Simulation summary

BiInSb₂Te₆ [Cm, No. 8] / PBE+D3(BJ) / unit-cell parameter a 20.09 angstrom / unit-cell edge length b 4.310 angstrom / unit-cell parameter c 7.384 angstrom / theoretical density 6.984 g/cm³ / average nearest-neighbor distance ⟨d_NN⟩ 3.004 angstrom / lattice angle β of the conventional cell 97.52 deg
(112̄0)-oriented Ga₂AlBAs₄ surface [P3m1, No. 156], thickness t = 3.8 Å / PBE+D3(BJ) / electron affinity χ 3.89 eV
Mo2S2SeTe [P3m1] / rev-vdW-DF2 / unit-cell parameter a 3.290 angstrom / unit-cell parameter c 12.96 angstrom
zirconium germanate (ZrGeO₄) [P4/nbm, No. 125], point defect Bi_Ge, 1 in every 4 substituted / DFT-PBEsol / ΔE_sub 3.61 eV